amorphous-phase InGaZnO4, In atom (with a share of the trapped electrons; neighbours O at 2.09, 2.13, 2.18 and 2.42 Å; nearest metal Zn at 2.67 Å; 1.81 Å from the defect) at an O vacancy (charge 0; the missing O was bonded to 2 In, 1 Ga and 1 Zn; nearest metals In at 1.8 Å, Zn at 1.9 Å, Ga at 2.2 Å, In at 2.7 Å and Zn at 3.2 Å) / LAK ΔSCF on r²SCAN geometries (remark: not checked against measurements; a learned potential made the glass) / In 3d core-level binding energy shift relative to the In average in the defect-free film: -0.96 eV